{"compound": "Ga3Al2As5", "space_group": "R3m", "method": "PET-OMat-S (machine-learned potential)", "cell volume per atom [Å^3/atom]": 23.7}
{"compound": "Ge3Si", "space_group": "P-6m2", "system": "In substituting for Ge (site 1 of 3), 1 in 24", "method": "revTPSS", "substitution energy E_sub [eV]": 0.96}
{"compound": "roquesite (copper indium sulfide)", "system": "Ag-for-Cu substitution, 1 out of 8", "method": "SevenNet-l3i5+D3(BJ) (machine-learned potential)", "substitution energy E_sub [eV]": 0.38}
{"compound": "Sr3Ta2NbO9", "space_group": "P-3m1", "method": "r²SCAN+rVV10", "density of states within about 0.4 eV of the Fermi energy [states/eV per atom]": 0.225, "excess enthalpy over a mechanical mixture of Pm-3m SrTaO3 and Pm-3m SrNbO3 [meV per atom]": -8.806}
{"compound": "hexagonal close-packed nickel (0001) surface", "system": "slab thickness = 16.1 Å", "method": "PBEsol", "⟨d_NN⟩ [Å]": 2.438, "vertical distance between the film's topmost and bottommost nuclei [Å]": 14.03, "min. internuclear distance [Å]": 2.432}
{"compound": "Sn5Ge7", "space_group": "C2", "system": "neutral vacancy on the Ge sublattice (site 1 of 4), simulation box of 24 atoms", "method": "LDA", "calculated gap between the highest occupied and lowest unoccupied levels [eV]": 0.000}
{"compound": "ScGaGeSiO7", "space_group": "P1", "method": "optB86b-vdW", "hole effective mass (harmonic mean over directions) [m_0]": 2.947}
{"compound": "GaAlPSb (11-20) surface", "space_group": "R3m", "system": "slab thickness = 4.1 Å", "method": "revPBE", "valence band maximum below the vacuum level [eV]": 5.32}
{"compound": "Cu6BrCl5", "space_group": "P31m", "method": "LDA", "hole effective mass (harmonic mean over directions) [m_0]": 0.891, "G_Hill [GPa]": 9.36, "Young's modulus (Voigt–Reuss–Hill average) [GPa]": 26.88, "highest Γ-point phonon frequency of the simulation cell [cm^-1]": 288.9, "excess enthalpy over a mechanical mixture of P63mc CuCl and P63mc CuBr [meV per atom]": 1.362, "ν (Hill average)": 0.435}
{"compound": "Mg2CdZn2S5 (11-20) surface", "space_group": "R3m", "system": "slab thickness = 7.9 Å", "method": "PBE", "electron affinity [eV]": 3.54}
{"compound": "InAlO3", "space_group": "R3m", "system": "(11-20) surface, 8.1 Å film", "method": "r²SCAN", "⟨d_NN⟩ [Å]": 1.886, "vertical distance between the film's topmost and bottommost nuclei [Å]": 7.958, "min. internuclear distance [Å]": 1.715}
{"compound": "CoNiB2", "space_group": "Amm2", "system": "(110) surface, 4.1 Å film", "method": "PBEsol", "surface energy per unit area [J/m2]": 2.06}
{"compound": "HfSSe", "space_group": "P3m1", "system": "2D sheet, thickness of 4 layers", "method": "HSE06@PBE", "calculated minimum direct band gap [eV]": 2.461}
{"compound": "cobalt", "system": "film, in (0001) orientation,, about 14 Å thick, with rhodium in place of the outermost cobalt", "method": "PBE", "electron work function [eV]": 5.18}
{"compound": "NaSi2N3 (110) surface", "space_group": "Cmc21", "system": "slab thickness = 4.8 Å", "method": "PBE", "valence band maximum below the vacuum level [eV]": 4.19}
{"compound": "GaAlN2", "space_group": "P3m1", "system": "neutral Al-on-Ga antisite, pure-element reservoirs, 36-atom supercell", "method": "vdW-DF", "remark": "doubtful: it includes the strain energy of another functional's geometry", "formation energy [eV]": -2.36}